formula	space group	system	method	remark	result
the product complex of the gas-phase ligand exchange NbBr5 + Al(CH3)3 → Nb(CH3)Br4 + Al(CH3)2Br	-	singlet	r²SCAN-D4//ωB97X-D3(BJ)	not checked against measurements	ΔH(298 K) relative to separated reactants -103.5 kJ/mol
monoclinic ZrO₂, space group P21/c, doped with aluminum (6.25% of cation sites) and containing 1.56% compensating oxygen vacancies	-	coherent with the (001) plane of the polar phase at 0% biaxial strain, in its own most stable orientation, one SQS supercell (Zr₃₀Al₂O₆₃)	LDA	not checked against measurements	εr^S (static, mean) 19.0; static permittivity normal to the film at fixed strain, with its long axis along the film's normal and its twofold axis in the film's plane 16.1; mean high-frequency relative permittivity 5.19; smallest eigenvalue of the static εr tensor at zero strain change 15.8; intermediate principal value of the clamped static dielectric tensor 20.1; highest principal static relative permittivity at constant strain 21.1
pristine molybdenum (110) substrate	-	C atom (in C2H6Al; bonded to 3 H and Al) of the adsorbed product of the step AlMe3 → AlMe2* + Me*, 0.89 nm⁻² coverage	r²SCAN+rVV10	the product may have lower forms	d(C–H) 1.09 Å; d(C–Al) 1.96 Å; Δz above the uppermost heavy atom of the adsorbate-free surface 3.9 Å
silanol-terminated SiO₂ (α-cristobalite, (101) face) with 4.9 single ≡Si–OH sites per nm²	-	surface O atom (bonded to H and Si, and to Al of the adsorbate; donating an H bond to O; 0.1 Å below the adsorbate-free surface's top heavy atom) beside the adsorbed product of the step O-AlMe2* + H → O-AlMe(CH2)* + H2 (earlier: AlMe3 monomer binds at O-H and loses Me as CH4), 0.61 nm⁻² coverage	HSE06 ΔSCF on r²SCAN+rVV10 geometries	its lab check passed, but had no case like this; the product may have lower forms	O 1s XPS peak position on a binding-energy scale zeroed at the adsorbate-free surface's vacuum level and calibrated with one measured line 539.77 eV; O 1s binding energy shift relative to the substrate peak 1.82 eV
fluorinated monoclinic HfO2(-111), with 18.3 F per nm²	-	ligand transfer F* + SiCl4 → Cl* + SiFCl3, which hands Cl to a top Hf atom (originally bonded to 5 F and 3 O), 1.31 nm² cell	r²SCAN+rVV10	the starting site has a lower form; the surface is metastable, as it has a lower form	zero-point correction to the activation barrier from the adsorbed state 0.01 eV; ΔZPE of the transition state relative to the separated reactants 0.02 eV; zero-point energy correction to the pre-reaction adsorption energy 0.01 eV
clean (111) surface of copper	-	reaction Hhfac → C5HF6O2* + H* (by C-H scission; Hhfac = hexafluoroacetylacetone (enol)), slab cell with a surface area of 0.88 nm²	optB88-vdW//r²SCAN+rVV10	r2SCAN+rVV10 missed its lab check on barriers	activation barrier relative to the adsorbed state 1.34 eV; saddle-point energy relative to the isolated reactants 1.08 eV
Ni₅Ga₃	Cmmm	axes labelled so that a is shorter than b	LAK	not checked against measurements	ρλ along the a axis at constant λ 11.0 ×10⁻¹⁶ Ω m²; b-axis ρ₀λ figure of merit in the constant-mean-free-path approximation 17.5 ×10⁻¹⁶ Ω m²; ρ₀λ product along c (constant mean free path approximation) 12.6 ×10⁻¹⁶ Ω m²; ρλ averaged over directions at constant λ 13.2 ×10⁻¹⁶ Ω m²
melt-quenched amorphous InGaZnO₄ (quench rate 270 K/ps)	-	O atom (bonded to 3 In; 3.57 Å from the defect) at interstitial H (charge +1; as a hydroxyl; nearest metals Zn at 2.6 Å, Ga at 2.7 Å, In at 2.7 Å, Zn at 2.7 Å and Zn at 2.8 Å)	LAK on r²SCAN geometries	such values missed their lab check; a learned potential made the glass	¹⁷O NMR quadrupolar coupling parameter C_Q 3.80 MHz
C	Fd-3m	Cl on a lattice site (ClC), charge -1, spin 1, about C2v symmetry	HSE06	-	sum of C atomic spin populations 1.63 electrons; sum of Cl atomic spin populations 0.37 electrons
(0001) surface of β-Si₃N₄ bearing 6.0 Si-H bonds and 6.0 NH groups per square nanometer	-	reaction Si-H* + aniline → Si-NHPh* + H2, surface cell area 1.50 nm², p = 10 Pa	transition-state theory on ωB97M-V//r²SCAN+rVV10	not checked against measurements	Ea for desorption of the gaseous product (Arrhenius, 250 °C) 0.02 eV; lg(k_des/s⁻¹) for gaseous product desorption, T = 250 °C 12.7
Si(001)-(2×1)-H surface	-	reaction H(g) + H* → H2(g) (abstraction by a radical) at a surface Si atom, lateral cell area of 2.36 nm²	rev-vdW-DF2//r²SCAN+rVV10	not checked against measurements	reaction energy after desorption of the gaseous product, relative to the separated reactants -1.28 eV; energy of reaction from isolated reactants to adsorbed products, before any product desorbs -1.32 eV; E_des (product) 0.04 eV
wurtzite GaN	P63mc	B on Ga's site, neutral, 1e20 defects/cm³	r²SCAN + T-matrix and Boltzmann transport	this method missed its lab check	mean phonon-defect scattering rate τ⁻¹ at a frequency of 1 THz 0.049 ns⁻¹; mean phonon-defect scattering rate τ⁻¹ at a frequency of 1.5 THz 0.24 ns⁻¹; mean phonon-defect scattering rate τ⁻¹ at a frequency of 2 THz 0.75 ns⁻¹; mean phonon-defect scattering rate τ⁻¹ at a frequency of 3 THz 3.6 ns⁻¹; mean phonon-defect scattering rate τ⁻¹ at a frequency of 4 THz 13 ns⁻¹; mean phonon-defect scattering rate τ⁻¹ at a frequency of 6 THz 54 ns⁻¹
Pt₃Ti	Pm-3m	(001) APB, rigid-body shift (1/2)[110]	LDA on r²SCAN geometries	the same calculation in r2SCAN missed its lab check	planar fault energy -14.7 mJ/m²
junction of two C40-phase TaSi₂(0001) electrodes separated by a layer of O with an areal density of 3.4 atoms nm⁻²	-	bottom-to-top order, close-packed directions parallel	PBEsol	the same calculation in r2SCAN missed its lab check; an idealized interface; the parted faces rebuild	work of separation at the weakest cut 3.42 J/m^2
gaseous HfF(NMe2)2⁻	-	anion of: bis(dimethylamido)fluorohafnium	ωB97M-V//ωB97X-D3(BJ)	-	ground-state multiplicity 1
PtI₄	Pbca	-	rev-vdW-DF2	-	ω_max (no LO–TO splitting) 177 cm^-1; zero-point vibrational energy 0.017 eV/atom; S_vib at 298 K per mole of formula units 244.6 J/(mol K)
pristine ruthenium (0001) substrate	-	surface Ru atom (bonded to H and 9 Ru; level with the adsorbate-free surface's top heavy atom; one of 2 alike) beside reacted PhSH (split into C6H5S (on Ru) and H (on Ru)), 0.99 nm⁻² coverage	RPBE ΔSCF on r²SCAN+rVV10 geometries	its lab check passed, but had no case like this; other products may be lower	Ru 3d5/2 BE (vs. EF, one-point calibration to experiment) 279.60 eV; Ru 3d5/2 binding energy shift relative to the substrate peak -0.40 eV
F atom loss from gaseous NiHF to form NiH	-	-	CCSD(T)//ωB97X-D3(BJ)	not checked against measurements	bond dissociation energy at 0 K 4.38 eV
amorphous TiO₂ surface with an OH density of 4.1 nm⁻²	-	reaction O-H* + Ru(tmm)(CO)3 → O-Ru(CO)3(tmm·H)* (Ru(tmm)(CO)3 = tricarbonyl(trimethylenemethane)ruthenium) at a full inhibitor layer of butylphosphonic acid (bound by BuPO3H2 + OH* → PC4H10O3* + H2O; 3.4 per nm²), surface cell area 1.46 nm², p = 10 Pa	transition-state theory on ωB97M-V//r²SCAN+rVV10	not checked against measurements; from a constrained structure, not a true saddle; one patch of a glass that a learned potential made; with estimated vibrations	log10 of the forward rate constant from the adsorbed state (s⁻¹) at 250 °C -46.8
2H-WS₂ (monolayer, free-standing), defect: CH_S	-	-	HSE06	such sites, shapes and spins missed their lab check	net spin magnetic moment (q = 0) 1 Bohr magnetons; net spin magnetic moment (q = -1) 0.0 Bohr magnetons
an isolated pair of neutral Tc and Au atoms	-	lowest electronic state found, relative to the separate atoms	scalar-relativistic MP2	not checked against measurements	V(r = 1.5 Å) 26.49 eV; V(r = 1.6 Å) 16.83 eV; V(r = 1.8 Å) 5.718 eV; V(r = 2 Å) 0.732 eV; V(r = 2.2 Å) -1.534 eV
dissociation of adsorbed Co(PF₃)₄ into adsorbed Co(PF₃)₃ and PF₃ on the Si-terminated CoSi₂(111) surface	-	-	harmonic transition-state theory on r²SCAN+rVV10//rev-vdW-DF2	the same calculation in rev-vdW-DF2 missed its lab check on barriers; the saddle is mainly another motion than the bond's breaking	log10 of the site-normalized backward rate constant in s⁻¹ at unit coverages, 300 °C -8.4
an adlayer of atomic H on Si-terminated HfSi(210) (axes b < c < a)	-	1.07 nm² cell	rev-vdW-DF2	-	work function Φ at 16.8 nm⁻² 4.55 eV; mean net charge per adsorbate from Bader analysis, coverage 16.8 per nm² -0.53 e; work function Φ at 20.6 nm⁻² 4.91 eV; mean net charge per adsorbate from Bader analysis, coverage 20.6 per nm² -0.51 e
gas-phase reaction Ti(NH2)3(NMe2) → Ti(NH2)3 + NMe2	-	-	a collision-limit estimate on ωB97M(2)//PBE0-D3(BJ)	not checked against measurements	log₁₀ of the upper-bound high-pressure-limit rate coefficient in s⁻¹ at 200 °C -16.1; log₁₀ of the upper-bound high-pressure-limit rate coefficient in s⁻¹ at 300 °C -9.9; log₁₀ of the upper-bound high-pressure-limit rate coefficient in s⁻¹ at 400 °C -5.6
F-terminated β-Ga₂O₃(010) (11.6 F/nm²)	-	reaction Ga* + pyridine(g) → Ga(py)* (py = pyridine) at a top Ga atom (originally bonded to 3 F and 2 O), A = 1.37 nm² per surface cell	rev-vdW-DF2//r²SCAN+rVV10	not checked against measurements; the surface is metastable, as it has a lower form	reaction energy of the ligand's uptake -1.93 eV
an isolated pair of neutral Na and Ga atoms	-	lowest electronic state found, head-on collision, by centre-of-mass energy	scalar-relativistic LDA	not checked against measurements	r_min at 1000 eV 0.4372 Å; r_min at 3000 eV 0.2883 Å
clean (110) surface of tungsten	-	inhibitor layer of pinacolborane (bound by HBpin → BC6H12O2* + ½ H2), slab cell with a surface area of 1.48 nm²	r²SCAN+rVV10	this method missed its lab check on layers' densities and losses; its electronic state is in doubt; this form may be reached only by further steps	coverage-dependent reaction energy per added molecule (2.7 to 3.4 molecules per nm²) 3.26 eV
reaction Rh(cod)(Cp)* + O* → Rh(cyclo[CCHCHCHCH])(cod)* + OH* on Rh(211)	-	cod: 1,5-cyclooctadiene	r²SCAN+rVV10//rev-vdW-DF2	the same calculation in rev-vdW-DF2 missed its lab check; the slab's lower magnetic state isn't used	activation energy relative to the separately adsorbed reactants 1.26 eV
single F-for-Sc substitution 4.9 Å under the mixed Al–Sc termination of Al₃Sc(111)	-	structural relaxation displaces fluorine from the site	rev-vdW-DF2	this method missed its lab check on pure metals	incorporation energy of F in place of Sc (F supplied by gaseous HF minus ½ H₂, displaced atom going to crystalline Sc) 2.27 eV
monoclinic HfO₂, space group P21/c, doped with lanthanum (12.5% of cation sites) and containing 3.12% compensating oxygen vacancies	-	coherent with the (001) plane of the polar phase at 0% biaxial strain, in its own most stable orientation, one SQS supercell (Hf₂₈La₄O₆₂)	LDA	not checked against measurements	εr^S (static, mean) 18.3; static permittivity normal to the film at fixed strain, with its long axis along the film's normal and its twofold axis in the film's plane 16.0; mean high-frequency relative permittivity 4.94; smallest eigenvalue of the static εr tensor at zero strain change 15.9; intermediate principal value of the clamped static dielectric tensor 19.0; highest principal static relative permittivity at constant strain 19.9
gas-phase reaction Si(SiCl3)(NMe2)3 → Si(NMe2)3 + SiCl3	-	-	PBE0-D3(BJ)	-	Si-Si distance to the leaving ligand in the reactant 2.371 Å; total Wiberg-Mayer bond index to the leaving ligand 0.74; reciprocal of the compliance constant of the bond that breaks 153 N/m; net charge on the dissociating ligand in the undissociated reactant from Bader analysis -0.63 e; electronic dissociation energy to unrelaxed fragments 356 kJ/mol
clean (-111)-oriented monoclinic ZrO₂ surface	-	surface Zr atom (bonded to 6 O and H; 1.3 Å below the adsorbate-free surface's top heavy atom) beside intact adsorbed HfCp(NMe2)3, 0.75 nm⁻² coverage	r²SCAN ΔSCF on r²SCAN+rVV10 geometries	its lab check passed, but had no case like this; its calibration, in a metal, may not carry over; less sure, as electrons probably drifted into a level that the hole pulls down; less sure for a transition metal in a compound	Zr 3d5/2 XPS peak position on a binding-energy scale zeroed at the adsorbate-free surface's vacuum level and calibrated with one measured line 186.89 eV